Computed values

Crystal & System & Functional & Remark & Result \\
\hline
H/AlN(0001) & reaction Ga(C2H5)3(g) + H* → Ga(C2H5)2* + C2H6(g) (exchange with a surface group; the molecule's C atom bonds to the surface group's H atom, and the rest of the molecule stays on the surface) at a surface Al atom, H coverage of 3/4 monolayer, surface supercell of 1.00 nm² & transition-state theory on r²SCAN+rVV10 & not checked against measurements; a higher saddle may lie on the way; a lower path may exist; the saddle covers only a later part of the step & log10(k/s⁻¹) from an intermediate at 1100 °C 6.1; log10(k/s⁻¹) from an intermediate at 1350 °C 7.3; log10(k/s⁻¹) from an intermediate at 1600 °C 8.2 \\
Ge(111), with one H on each top Ge atom & etch step (*Ge)GeF3 → *GeF + GeF2(g) (GeF2 leaving), 1.25 nm² cell & transition-state theory on rev-vdW-DF2//r²SCAN+rVV10 & r2SCAN+rVV10 missed its lab check on barriers & log10(k/s⁻¹) for barrier crossing at 25 °C -1.7; log10(k/s⁻¹) for barrier crossing at 250 °C 4.6; log10(k/s⁻¹) for barrier crossing at 600 °C 8.0 \\
α-cristobalite SiO2(101) with 4.9 single silanols per nm² & reaction O-SiH2(NEt2)* + H2O → O-SiH(NEt2)(OH)* + H2 (co-reactant's ligand exchange; following O-H* + SiH2(NEt2)2 → O-SiH2(NEt2)* + HNEt2; the grafted Si is bonded to one O of the surface), 1.63 nm² cell & transition-state theory on HSE06-D3(BJ)//r²SCAN+rVV10 with a ωB97M-V cluster correction & r2SCAN+rVV10 missed its lab check on barriers; a higher saddle may lie on the way & log10 k for the surface reaction of the adsorbed reactant (k in s⁻¹, 300 °C) -2.9; log10 k for the surface reaction of the adsorbed reactant (k in s⁻¹, 400 °C) -0.8 \\
β-Si3N4(0001) with 6.0 NH2 and 6.0 NH per nm² & etch step (*N)2(*NH)SiCl + HF(g) + H2O(g) → (*N)2SiClF···*NH2 + H2O(g) (HF adding across the Si-N back bond (to *NH), with H2O as the proton's relay), 1.50 nm² cell & transition-state theory on r²SCAN+rVV10 & this method missed its lab check on barriers & log₁₀ of the surface reaction rate constant k (s⁻¹) from the adsorbed state at 25 °C -15.2; log₁₀ of the surface reaction rate constant k (s⁻¹) from the adsorbed state at 250 °C -3.3; log₁₀ of the surface reaction rate constant k (s⁻¹) from the adsorbed state at 600 °C 3.0 \\
clean monoclinic HfO2(-111) & reaction MeOH → OMe* + H* (dissociative adsorption), 1.31 nm² supercell & transition-state theory on rev-vdW-DF2//r²SCAN+rVV10 & r2SCAN+rVV10 missed its lab check on barriers & log10 k for the surface reaction of the adsorbed reactant (k in s⁻¹, 100 °C) 10.9; log10 k for the surface reaction of the adsorbed reactant (k in s⁻¹, 200 °C) 11.2; log10 k for the surface reaction of the adsorbed reactant (k in s⁻¹, 300 °C) 11.4; log10 k for the surface reaction of the adsorbed reactant (k in s⁻¹, 400 °C) 11.6 \\
fluorine-passivated Si(100)-2×1 surface with one fluorine atom on each dimer atom & etch step (*Si)2(*SiF)SiF + H2O(g) → (*Si)2SiF(OH) + *SiHF (H2O breaking the Si-Si dimer bond), 1.18 nm² surface cell & transition-state theory on r²SCAN+rVV10 & this method missed its lab check on barriers & log₁₀ of the surface reaction rate constant k (s⁻¹) from the adsorbed state at 25 °C -7.6; log₁₀ of the surface reaction rate constant k (s⁻¹) from the adsorbed state at 250 °C 0.9 \\
Si(001)-(2×1) with no spectator adsorbates around the reaction site & reaction CH3* + H* → CH4(g) (recombinative desorption) at facing atoms of two dimer rows (Ge-CH3 and Ge-H), 2.36 nm² surface cell & transition-state theory on r²SCAN+rVV10 & this method missed its lab check on barriers; a bare dimer is flat rather than buckled in some state; a state with two lone dangling bonds may have a lower, spin-polarized form & log10 of the rate constant in s⁻¹ at 400 °C -3.0; log10 of the rate constant in s⁻¹ at 600 °C 0.7; log10 of the rate constant in s⁻¹ at 800 °C 3.0; log10 of the rate constant in s⁻¹ at 1000 °C 4.7 \\
fluorinated α-Al2O3(0001) with 15.3 F/nm² & ligand transfer F* + In(CH3)3 → CH3* + InF(CH3)2, which hands CH3 to a top Al atom (originally bonded to 3 O and 3 F), 1.37 nm² surface cell & transition-state theory on r²SCAN+rVV10 & this method missed its lab check on barriers; the products lie above the transition state & log10 k (k in s⁻¹) at 150 °C, starting from the adsorbed state -3.6; log10 k (k in s⁻¹) at 250 °C, starting from the adsorbed state -0.6; log10 k (k in s⁻¹) at 350 °C, starting from the adsorbed state 1.5 \\
amorphous Si2N2O surface with 1.7 NH2/nm², 3.4 OH/nm² and 3.4 NH/nm² & etch step (*NH)2(*O)Si(OH) + HF(g) + NH3(g) → (*NH)(*O)SiF(OH) + *NH2 + NH3(g) (HF breaking the Si-N back bond, with NH3 as the proton's relay), Si center, neighbors before reaction O (1.62 Å), O (1.66 Å), N (1.70 Å) and N (1.73 Å), scission of the 1.73 Å bond, 1.18 nm² cell & transition-state theory on rev-vdW-DF2//r²SCAN+rVV10 & r2SCAN+rVV10 missed its lab check on barriers; a higher saddle may lie on the way; a proton is already shared or passed in the adsorbed state; its edge-sharing tetrahedra may be unusually reactive; one patch of a glass that a learned potential made; one site of one small amorphous model; the surface is metastable, as it has a lower form & log₁₀ of the surface reaction rate constant k (s⁻¹) from the adsorbed state at 25 °C -7.8; log₁₀ of the surface reaction rate constant k (s⁻¹) from the adsorbed state at 250 °C 1.1; log₁₀ of the surface reaction rate constant k (s⁻¹) from the adsorbed state at 600 °C 5.9 \\
Ta(110) bearing 3.3 terrace F per nm² & etch step *TaF + *F → TaF2(g) (the Ta is an adatom, and takes F from the terrace), 1.23 nm² surface cell & transition-state theory on RPBE//r²SCAN+rVV10 & not checked against measurements; a higher saddle may lie on the way; its electronic state is in doubt; the products lie above the transition state & log10 of the rate constant for crossing the barrier (in s⁻¹) at 25 °C 3.6; log10 of the rate constant for crossing the barrier (in s⁻¹) at 250 °C 7.6; log10 of the rate constant for crossing the barrier (in s⁻¹) at 600 °C 9.6 \\
hydroxylated bixbyite Y2O3(111) (3.1 bridging OH nm⁻²) & reaction O-H* + SiH3(NiPr2) → O-SiH3* + HNiPr2 (first ligand exchange), 1.94 nm² surface cell & transition-state theory on r²SCAN+rVV10 & this method missed its lab check on barriers; a higher saddle may lie on the way; the products lie above the transition state & log10 k (s⁻¹) for barrier crossing from the adsorbed state, 100 °C 0.6; log10 k (s⁻¹) for barrier crossing from the adsorbed state, 200 °C 3.1; log10 k (s⁻¹) for barrier crossing from the adsorbed state, 300 °C 4.7; log10 k (s⁻¹) for barrier crossing from the adsorbed state, 400 °C 5.9 \\
otherwise clean AlAs(110) & reaction PHC(CH3)3* → PH* + H* + CH2C(CH3)2(g) (β-hydride elimination; the group's β H atom goes to a surface As atom that is bonded to its site) at two bonded surface atoms (Al-PHC(CH3)3 and As-H), 1.36 nm² cell & transition-state theory on r²SCAN+rVV10 & not checked against measurements; a lower path may exist & log10 of the rate constant in s⁻¹ at 400 °C -7.9; log10 of the rate constant in s⁻¹ at 550 °C -3.9; log10 of the rate constant in s⁻¹ at 700 °C -1.1 \\
otherwise bare InP(110) & reaction CH3* → CH2* + H* (decomposition of an adsorbed fragment; the group's H moves to a surface P atom that is three or more bonds from its site, and its C atom bonds to a surface In atom that is two bonds from its site) at two bonded surface atoms (In-CH3 and P-H), 1.47 nm² surface cell & transition-state theory on rev-vdW-DF2//r²SCAN+rVV10 & r2SCAN+rVV10 missed its lab check on barriers & log10 of the rate constant in s⁻¹ at 400 °C -6.6; log10 of the rate constant in s⁻¹ at 550 °C -3.2; log10 of the rate constant in s⁻¹ at 700 °C -0.7 \\
hydroxylated anatase TiO2(001) (4.7 terminal OH nm⁻²) & reaction O-H* + O-Ti(OtBu)3* → (O)2Ti(OtBu)2* + tBuOH (later ligand exchange; following O-H* + Ti(OtBu)4 → O-Ti(OtBu)3* + tBuOH; the grafted Ti is bonded to one O and one OH of the surface), 1.28 nm² surface cell & transition-state theory on ωB97M-V//r²SCAN+rVV10 & r2SCAN+rVV10 missed its lab check on barriers; the products lie above the transition state & log10 of the rate constant in s⁻¹ at 100 °C 11.1; log10 of the rate constant in s⁻¹ at 200 °C 11.5; log10 of the rate constant in s⁻¹ at 300 °C 11.7; log10 of the rate constant in s⁻¹ at 400 °C 11.9 \\